beta-gallium oxide, gold at the gallium position (Au_Ga), charge -1, spin 1/2, on the Ga site with 6 O at a mean 2.00 Å, about C1 symmetry, nucleus: O with 2 Ga at 1.80 Å and 1 Au at 2.09 Å, 2.09 Å from the atom with the most spin by DD-PBE0 on HSE06 geometries → ¹⁷O A_iso -84.2 MHz, anisotropic part b of the ¹⁷O hyperfine interaction (A∥ = a_iso + 2b) -12.9 MHz, ¹⁷O quadrupolar coupling constant C_Q 7.45 MHz, Voronoi atomic spin population ρ 0.081 electrons
4H-silicon carbide, silicon–fluorine complex (Si_C–F_C), 4H polytype, charge 0, C1 symmetry, atom: the defect's F, with 1 Si as neighbours by DFT (r2SCAN) → highest single-atom vibrational wavenumber with all other atoms frozen 606 cm⁻¹, Einstein-oscillator wavenumber ν̃_E for one atom vibrating along its second-stiffest axis in an otherwise rigid lattice 262 cm⁻¹, lowest principal Einstein frequency of the atom with the rest of the lattice held fixed 205 cm⁻¹
hydroxylated wurtzite ZnO(10-10), with 3.0 terminal OH, 3.0 bridging OH and 3.0 H2O per nm², Al atom (in C4H10AlO; bonded to O and C, and to 2 O of the surface) of the adsorbed product of the step O-H* + AlMe2(OiPr) → O-AlMe(OiPr)* + CH4, coverage 0.75 per nm² by r2SCAN on r2SCAN+rVV10 geometries (remark: the product may have lower forms) → atoms-in-molecules (AIM) charge on Al in the ground state 2.42 e, q_Bader(Al) with the core hole (hole charge included) 2.76 e, number of electrons gained by the adsorbate on core-hole formation from Bader analysis, which overestimates the charge transfer 0.26
a 3-atom Fe cluster on bare GaAs(110), lowest flat-lying form by r2SCAN+rVV10 (remark: its magnetic state differs between methods) → smallest Fe-Fe separation within the cluster 2.38 Å, distance to the nearest surface As atom 2.44 Å, Q_Bader of the cluster 1.32 e, μ_spin(cluster), Hirshfeld 9.1 μB, cluster adhesion energy referenced to the unrelaxed gas-phase cluster in its supported shape (positive means bound) 5.98 eV
BH2 adsorbed on Mo(321) precovered with 6.3 I per nm², 1.11 nm² cell by RPBE//rev-vdW-DF2 (remark: the same calculation in rev-vdW-DF2 missed its lab check on clean surfaces) → formation energy (reference species: BH₃(g), H₂(g)) -1.53 eV, change in E_ads with respect to the pristine surface (positive = less strongly bound) 0.77 eV
heavily sodium-doped ZnSe (F-43m, 1.4×10²¹ dopant atoms/cm³ on 6.25% of the zinc sites), neutral dopants on a regular lattice, r2SCAN cell of the dopant-free crystal, SOC off by LAK on r2SCAN geometries (remark: not checked against measurements) → penetration of the Fermi level into the valence band 0.183 eV, E_C − E_F 2.601 eV
monoclinic hafnium oxide [#14], titanium–lutetium complex (Ti_Hf–Lu_Hf), spin-1/2 center with charge 0 and roughly C1 symmetry by hybrid DFT (HSE06) → integrated spin density summed over all Hf sites -0.02 electrons, integrated spin density summed over all Lu sites 0.00 electrons, integrated spin density summed over all O sites 1.06 electrons, integrated spin density summed over all Ti sites -0.03 electrons
regular Ga atom (as a self-trapping site) near the interface of amorphous SiO2 on amorphous InGaZnO4, 2.0 Å deep in the a-InGaZnO₄ layer measured from interface 1, bonded to 4 O by HISS (remark: one site in one model; shallow levels aren't counted) → stable charge state across the a-InGaZnO₄ band gap 0.00 e
adsorbate-free MgO(100), ordered monolayer of the amine C4H11N (R-NH2 → RNH2*, R = butyl), surface density 3.25 molecules per nm², 2 in each cell by rev-vdW-DF2 (remark: this kind of calculation missed its lab check) → monolayer height, measured from the uncoated surface's highest atom to the molecules' highest atom with H omitted 4.3 Å
inward diffusion of F at the Sc-terminated ScSi(010) surface, axes c < a < b, 1.7 F atoms/nm², from its most stable site on the surface to that up to 2.15 Å deep by BEEF-vdW on rescaled rev-vdW-DF2 geometries (remark: not checked against measurements; the saddle leads to a state with a displaced host atom) → overall energy barrier without zero-point correction 3.72 eV
ordered Hf₀.₅Zr₀.₅O₂ [#7], manganese at the hafnium position (Mn_Hf), polar orthorhombic phase, Hf and Zr in alternate (001) planes, charge 0, spin 3/2, about C1 symmetry, nucleus: O with 1 Mn at 2.00 Å, 1 Hf at 2.13 Å and 2 Zr at 2.13 to 2.31 Å, 2.0 Å from the atom with the most spin by r2SCAN on HSE06 geometries (remark: in a test radical the isotropic part was over 25% off the all-electron value) → ¹⁷O A_iso 0.08 MHz, anisotropic part b of the ¹⁷O hyperfine interaction (A∥ = a_iso + 2b) 1.91 MHz
In diffusion along the (11-21)[1-100] symmetric tilt grain boundary in hcp Ru by DFT (PBEsol) (remark: the same calculation in r2SCAN missed its lab check) → activation energy for migration of the In–vacancy pair on Ru sites along [11̄00] 1.94 eV, activation energy for migration of the In–vacancy pair on Ru sites along [112̄6̄] 1.94 eV
hexagonal lanthanum oxide, vacancy–germanium complex (V_La–Ge_La), charge -1, spin 1/2, about C1 symmetry, nucleus: La with 7 O at 2.33 to 2.73 Å, 2.59 Å from the atom with the most spin by DD-PBE0 on HSE06 geometries (remark: this charge is never the stable one; the isotropic part lacks core polarization) → ¹³⁹La Fermi contact hyperfine coupling 5.45 MHz, lanthanum-139 axial hyperfine parameter b (with A∥ = a + 2b) 24.7 MHz
bare GaN(10-10), ordered monolayer of the thiol C12H10S (R-SH → RS* + H*, R = biphenyl-4-yl, H* on a surface anion), 4.06 molecules per nm², 2 per cell by BEEF-vdW on rev-vdW-DF2 geometries (remark: this kind of calculation missed its lab check; such changes were mostly too negative) → coating-induced vacuum level shift without band bending -0.53 eV
non-crystalline In–Ga–Zn oxide with [In]:[Ga]:[Zn] = 10:1:1, O atom (neighbours In at 2.05 Å (which has 5 O), In at 2.09 Å (6 O), In at 2.10 Å (4 O); 2.18 Å from the defect) at an O vacancy (charge +2; the missing O was bonded to 4 In; nearest metals In at 2.2 Å, In at 2.4 Å, In at 2.7 Å, In at 2.8 Å and In at 3.5 Å) by r2SCAN ΔSCF (remark: not checked against measurements; a learned potential made the glass; without the cell's charged background, about 0.2 eV higher per unit of positive charge) → O 1s core-level binding energy shift relative to the O average in the defect-free film 0.14 eV
gas-phase ligand exchange between RhHCl₂ and SiH₄ to form RhH₂Cl and SiH₃Cl by ωB97X-D3(BJ) → Δ_rS(298 K, 1 bar) -0.2 J/(mol K), zero-point vibrational energy contribution to the heat of reaction 5.6 kJ mol⁻¹